{"compound": "a-SiO₂ with 4.1 surface OH sites per nm²", "system": "band of the antisymmetric C-H stretch of CH3 bonded to C (2 modes per cell) at the reacting site after the step O-H* + SiMe3(OEt) → O-SiMe2(OEt)* + CH4, 1.5 nm² surface cell", "method": "DFT (PBEsol)", "remark": "not checked against measurements; one small patch, and a learned potential made the glass; the product may have lower forms; rough, from few k-points", "infrared band strength per cell, summed over the two in-plane axes [km/mol]": 240}
{"compound": "surface-hydroxylated α-Al₂O₃(1-102) with both non-bridging (4.1 nm⁻²) and bridging (4.1 nm⁻²) OH", "system": "band of the bend of OH bonded to Al and Hf (the higher in wavenumber of 2 such; one mode per cell) at the reacting site after the step O-H* + HfCl4 → O-HfCl3* + HCl, 1.2 nm² surface cell", "method": "DFT (PBEsol)", "remark": "not checked against measurements; the product may have lower forms", "absolute IR intensity A per cell (E-field perpendicular to the surface) [km/mol]": 35}
{"compound": "clean p(2×2)-reconstructed Si(100) surface with asymmetric dimers", "system": "band of the antisymmetric N-C stretch of CH3 bonded to N (mixed with the bend of CH bonded to two C and Hf; rock of CH3 bonded to N; the 3rd highest in wavenumber of 3 such; one mode per cell) at the reacting site after the step HfCp(NMe2)3 → Hf(C5H5)(NMe2)2* + NMe2*, 1.2 nm² surface cell", "method": "rev-vdW-DF2", "remark": "not checked against measurements; the product may have lower forms", "absolute IR intensity A per cell (E-field perpendicular to the surface) [km/mol]": 0.6}
{"compound": "β-Si₃N₄(0001) with 6.0 NH₂/nm² and 6.0 NH/nm²", "system": "band of the bend of CH bonded to two C and Ru (mixed with the C-C stretch of CH bonded to two C and Ru; the 3rd highest in wavenumber of 4 such; 3 modes per cell) at the reacting site after the step N-H* + Ru(EtCp)(dmpd) → N-Ru(EtCp)* + Hdmpd (dmpd = 2,4-dimethylpentadienyl), 1.5 nm² surface cell", "method": "DFT (PBEsol)", "remark": "not checked against measurements; the product may have lower forms", "absolute IR intensity A per cell (E-field perpendicular to the surface) [km/mol]": 31}